Calculated properties

HfCl4 adsorbed on a full inhibitor layer of N,N-dimethylaniline (bound by PhNMe2 → C8H10N* + ½ H2; 2.0 per nm²), less one molecule per cell, on bare W(110) (1.48 nm² cell) was studied in optB88-vdW//r2SCAN+rVV10 (remark: not checked against measurements), where its molecular ΔE_ads (negative for binding) equals -3.23 eV. Bis(tert-butylimido)bis(dimethylamido)molybdenum adsorbed on a full inhibitor layer of trimethoxy(propyl)silane (bound by Si(nPr)(OMe)3 + H* → SiC5H13O2* + CH4O; 2.8 per nm²), less one molecule per cell, on amorphous SiO2 surface with an OH density of 4.1 nm⁻² (simulation cell cross-section 1.45 nm²) was studied in rev-vdW-DF2//r2SCAN+rVV10 (remark: not checked against measurements; one patch of a glass that a learned potential made; the slab has a lower form), where its molecular ΔE_ads (negative for binding) equals -0.85 eV. 3-hexyne adsorbed on amorphous Si3N4 surface with 4.3 NH2 nm⁻² and 4.3 NH nm⁻² (simulation cell cross-section 1.16 nm²) was studied in r2SCAN+rVV10 (remark: not checked against measurements; one patch of a glass that a learned potential made; the slab has a lower form), where its molecular ΔE_ads (negative for binding) equals -0.74 eV. WCl5 adsorbed on bare Ru(0001) (1.01 nm² cell) was studied in rev-vdW-DF2//r2SCAN+rVV10 (remark: this method missed its lab check on desorption), where its molecular ΔE_ads (negative for binding) equals -4.73 eV.